Computed values

In6P4AsSb in P3m1 / GFN1-xTB (tight binding) / volume: 27.9 Å³ per atom